We ran DFT (PBEsol) on LuNbO$_4$ (lutetium orthoniobate) [P2$_1$, No. 4] and found that its mean distance from the Lu site to its 7 nearest neighbours is 2.250 Å.
When La$_5$LuO$_9$ [Cm, No. 8] is calculated with DFT (r2SCAN), the mean distance from the Lu site to its 7 nearest neighbours is 2.461 Å.